Simulation summary

* SiO2 on polar-face Al0.25Ga0.75N, N atom (bonded to 2 Al at 1.80 Å and 1 Ga at 1.85 Å; 0.0 Å from the defect's centre; 1.1 Å into the Al0.25Ga0.75N from the interface at the N face (000-1) of Al0.25Ga0.75N) at an N dangling bond (backed by two Al and one Ga) (charge -1; 1.1 Å into the Al0.25Ga0.75N from the interface at the N face (000-1) of Al0.25Ga0.75N) in a stack: HSE06 (remark: one small model of the interface) IAO atomic charge of nitrogen in the electronic ground state -1.06 e
* Si3N4 on polar-face Al0.25Ga0.75N, N atom (bonded to 3 Ga at 1.84 to 1.85 Å; 0.0 Å from the defect's centre; 1.0 Å into the Al0.25Ga0.75N from the interface at the N face (000-1) of Al0.25Ga0.75N) at an N dangling bond (backed by three Ga) (charge -1; 1.0 Å into the Al0.25Ga0.75N from the interface at the N face (000-1) of Al0.25Ga0.75N) in a stack: HSE06 (remark: one small model of the interface) IAO atomic charge of nitrogen in the electronic ground state -0.93 e